First-principles data

LDA gives W substituting for Sb (site 2 of 2) in hexagonal GeSb4Te7 (P-3m1) (1 in 16) (remark: doubtful: it includes the strain energy of another functional's geometry) a substitution energy E<sub>sub</sub> of 2.15 eV.
r2SCAN gives a Pd atom occupying a Pt lattice site (PdPt) in skutterudite BaPt<sub>4</sub>Ge<sub>12</sub> (1/8 substitution) a substitution energy E<sub>sub</sub> of 0.59 eV.
TM gives a Re atom occupying a Cu lattice site (ReCu) in MgCu<sub>2</sub>SiS<sub>4</sub> (Pmn2<sub>1</sub>, no. 31) (1/8 substitution) (remark: doubtful: it includes the strain energy of another functional's geometry) a substitution energy E<sub>sub</sub> of 4.72 eV.
PBEsol predicts that a Mg atom occupying a Ge lattice site (MgGe) in Heusler MnCo<sub>2</sub>Ge (1/8 substitution) has a substitution energy E<sub>sub</sub> of 1.23 eV.
OFR2 predicts that a Ca atom occupying a Nb lattice site (CaNb) in Nb<sub>3</sub>Al<sub>2</sub>C (P4<sub>1</sub>32, no. 213) (1/12 substitution) (remark: doubtful: it includes the strain energy of another functional's geometry) has a substitution energy E<sub>sub</sub> of 2.59 eV.
PBEsol gives a Lu atom occupying a Sn lattice site (LuSn) in Ti<sub>3</sub>Sn (Pm-3m, no. 221) (1/8 substitution) a substitution energy E<sub>sub</sub> of 2.19 eV.
PBEsol predicts that a C atom occupying a P lattice site (CP) (site 6 of 7) in ordered Ga<sub>0.5</sub>Al<sub>0.5</sub>P<sub>0.875</sub>As<sub>0.125</sub> (Cm, no. 8) (1/21 substitution) has a substitution energy E<sub>sub</sub> of 2.33 eV.
r²SCAN+rVV10 gives a Nb atom occupying a Ge lattice site (NbGe) in double perovskite MgLa<sub>2</sub>GeO<sub>6</sub> (1/4 substitution) a substitution energy E<sub>sub</sub> of -1.71 eV.